We ran scalar-relativistic r2SCAN on an isolated system of one neutral strontium atom and one neutral iridium atom (lowest-lying state found, classical elastic scattering, repulsive part of the interaction, Ir initially at rest, vs. Sr lab kinetic energy) (remark: not checked against measurements) and found that its nuclear stopping cross-section εn at an incident energy of 146 eV is 306 eV Å², its nuclear stopping cross-section εn at an incident energy of 437 eV is 614 eV Å², its nuclear stopping cross-section εn at an incident energy of 1456 eV is 1200 eV Å² and its nuclear stopping cross-section εn at an incident energy of 4368 eV is 1980 eV Å². When an isolated system of one neutral niobium atom and one neutral rhenium atom (lowest-lying state found, classical elastic scattering, repulsive part of the interaction, Re initially at rest, vs. Nb lab kinetic energy) is calculated with scalar-relativistic r2SCAN (remark: not checked against measurements), the nuclear stopping cross-section εn at an incident energy of 150 eV is 310 eV Å², the nuclear stopping cross-section εn at an incident energy of 450 eV is 640 eV Å², the nuclear stopping cross-section εn at an incident energy of 1499 eV is 1270 eV Å² and the nuclear stopping cross-section εn at an incident energy of 4497 eV is 2140 eV Å². When an isolated system of one neutral helium atom and one neutral titanium atom (lowest-lying state found, classical elastic scattering, repulsive part of the interaction, Ti initially at rest, vs. He lab kinetic energy) is calculated with scalar-relativistic r2SCAN (remark: not checked against measurements), the nuclear stopping cross-section εn at an incident energy of 108 eV is 19.3 eV Å², the nuclear stopping cross-section εn at an incident energy of 325 eV is 26.7 eV Å², the nuclear stopping cross-section εn at an incident energy of 1084 eV is 33.2 eV Å² and the nuclear stopping cross-section εn at an incident energy of 3251 eV is 31.2 eV Å². When an isolated system of one neutral antimony atom and one neutral gold atom (lowest-lying state found, classical elastic scattering, repulsive part of the interaction, Sb initially at rest, vs. Au lab kinetic energy) is calculated with scalar-relativistic r2SCAN (remark: not checked against measurements), the nuclear stopping cross-section εn at an incident energy of 262 eV is 712 eV Å², the nuclear stopping cross-section εn at an incident energy of 785 eV is 1430 eV Å², the nuclear stopping cross-section εn at an incident energy of 2618 eV is 2750 eV Å² and the nuclear stopping cross-section εn at an incident energy of 7853 eV is 4640 eV Å². When an isolated system of one neutral oxygen atom and one neutral iodine atom (lowest-lying state found, classical elastic scattering, repulsive part of the interaction, I initially at rest, vs. O lab kinetic energy) is calculated with scalar-relativistic r2SCAN (remark: not checked against measurements), the nuclear stopping cross-section εn at an incident energy of 113 eV is 71.1 eV Å², the nuclear stopping cross-section εn at an incident energy of 338 eV is 128 eV Å², the nuclear stopping cross-section εn at an incident energy of 1126 eV is 206 eV Å² and the nuclear stopping cross-section εn at an incident energy of 3378 eV is 282 eV Å². When an isolated system of one neutral calcium atom and one neutral vanadium atom (lowest-lying state found, classical elastic scattering, repulsive part of the interaction, Ca initially at rest, vs. V lab kinetic energy) is calculated with scalar-relativistic r2SCAN (remark: not checked against measurements), the nuclear stopping cross-section εn at an incident energy of 227 eV is 363 eV Å², the nuclear stopping cross-section εn at an incident energy of 681 eV is 632 eV Å², the nuclear stopping cross-section εn at an incident energy of 2271 eV is 1080 eV Å² and the nuclear stopping cross-section εn at an incident energy of 6813 eV is 1510 eV Å². When an isolated pair of neutral H and He atoms (lowest electronic state found, classical scattering by the repulsive part of the potential, H striking He at rest, by laboratory energy) is calculated with scalar-relativistic r2SCAN (remark: not checked against measurements), the nuclear stopping cross-section εn at an incident energy of 125 eV is 4.80 eV Å² and the nuclear stopping cross-section εn at an incident energy of 376 eV is 3.97 eV Å². When an isolated system of one neutral yttrium atom and one neutral lanthanum atom (lowest-lying state found, classical elastic scattering, repulsive part of the interaction, Y initially at rest, vs. La lab kinetic energy) is calculated with scalar-relativistic r2SCAN (remark: not checked against measurements), the nuclear stopping cross-section εn at an incident energy of 256 eV is 691 eV Å², the nuclear stopping cross-section εn at an incident energy of 769 eV is 1300 eV Å², the nuclear stopping cross-section εn at an incident energy of 2562 eV is 2330 eV Å² and the nuclear stopping cross-section εn at an incident energy of 7687 eV is 3750 eV Å². We ran scalar-relativistic r2SCAN on an isolated system of one neutral lithium atom and one neutral tantalum atom (lowest-lying state found, classical elastic scattering, repulsive part of the interaction, Li initially at rest, vs. Ta lab kinetic energy) (remark: not checked against measurements) and found that its nuclear stopping cross-section εn at an incident energy of 2707 eV is 405 eV Å², its nuclear stopping cross-section εn at an incident energy of 8122 eV is 653 eV Å², its nuclear stopping cross-section εn at an incident energy of 27073 eV is 985 eV Å² and its nuclear stopping cross-section εn at an incident energy of 81220 eV is 1250 eV Å². We ran scalar-relativistic r2SCAN on an isolated pair of neutral Sn and Os atoms (lowest electronic state found, classical scattering by the repulsive part of the potential, Sn striking Os at rest, by laboratory energy) (remark: not checked against measurements) and found that its nuclear stopping cross-section εn at an incident energy of 162 eV is 428 eV Å², its nuclear stopping cross-section εn at an incident energy of 487 eV is 841 eV Å², its nuclear stopping cross-section εn at an incident energy of 1624 eV is 1620 eV Å² and its nuclear stopping cross-section εn at an incident energy of 4872 eV is 2750 eV Å². When an isolated pair of neutral Sn and Hg atoms (lowest electronic state found, classical scattering by the repulsive part of the potential, Sn striking Hg at rest, by laboratory energy) is calculated with scalar-relativistic r2SCAN (remark: not checked against measurements), the nuclear stopping cross-section εn at an incident energy of 159 eV is 435 eV Å², the nuclear stopping cross-section εn at an incident energy of 478 eV is 865 eV Å², the nuclear stopping cross-section εn at an incident energy of 1592 eV is 1660 eV Å² and the nuclear stopping cross-section εn at an incident energy of 4775 eV is 2800 eV Å². When an isolated system of one neutral sodium atom and one neutral aluminum atom (lowest-lying state found, classical elastic scattering, repulsive part of the interaction, Na initially at rest, vs. Al lab kinetic energy) is calculated with scalar-relativistic r2SCAN (remark: not checked against measurements), the nuclear stopping cross-section εn at an incident energy of 217 eV is 250 eV Å², the nuclear stopping cross-section εn at an incident energy of 652 eV is 424 eV Å², the nuclear stopping cross-section εn at an incident energy of 2174 eV is 571 eV Å² and the nuclear stopping cross-section εn at an incident energy of 6521 eV is 682 eV Å². When an isolated system of one neutral phosphorus atom and one neutral tantalum atom (lowest-lying state found, classical elastic scattering, repulsive part of the interaction, P initially at rest, vs. Ta lab kinetic energy) is calculated with scalar-relativistic r2SCAN (remark: not checked against measurements), the nuclear stopping cross-section εn at an incident energy of 684 eV is 678 eV Å², the nuclear stopping cross-section εn at an incident energy of 2053 eV is 1260 eV Å², the nuclear stopping cross-section εn at an incident energy of 6842 eV is 2180 eV Å² and the nuclear stopping cross-section εn at an incident energy of 20526 eV is 3360 eV Å². We ran scalar-relativistic r2SCAN on an isolated system of one neutral lutetium atom and one neutral platinum atom (lowest-lying state found, classical elastic scattering, repulsive part of the interaction, Lu initially at rest, vs. Pt lab kinetic energy) (remark: not checked against measurements) and found that its nuclear stopping cross-section εn at an incident energy of 211 eV is 539 eV Å², its nuclear stopping cross-section εn at an incident energy of 634 eV is 1110 eV Å², its nuclear stopping cross-section εn at an incident energy of 2115 eV is 2250 eV Å² and its nuclear stopping cross-section εn at an incident energy of 6345 eV is 4020 eV Å². When an isolated system of one neutral hydrogen atom and one neutral palladium atom (lowest-lying state found, classical elastic scattering, repulsive part of the interaction, H initially at rest, vs. Pd lab kinetic energy) is calculated with scalar-relativistic r2SCAN (remark: not checked against measurements), the nuclear stopping cross-section εn at an incident energy of 10658 eV is 201 eV Å², the nuclear stopping cross-section εn at an incident energy of 31973 eV is 303 eV Å², the nuclear stopping cross-section εn at an incident energy of 106575 eV is 365 eV Å² and the nuclear stopping cross-section εn at an incident energy of 319726 eV is 350 eV Å². When an isolated system of one neutral carbon atom and one neutral manganese atom (lowest-lying state found, classical elastic scattering, repulsive part of the interaction, Mn initially at rest, vs. C lab kinetic energy) is calculated with scalar-relativistic r2SCAN (remark: not checked against measurements), the nuclear stopping cross-section εn at an incident energy of 122 eV is 64.9 eV Å², the nuclear stopping cross-section εn at an incident energy of 366 eV is 115 eV Å², the nuclear stopping cross-section εn at an incident energy of 1219 eV is 174 eV Å² and the nuclear stopping cross-section εn at an incident energy of 3656 eV is 212 eV Å².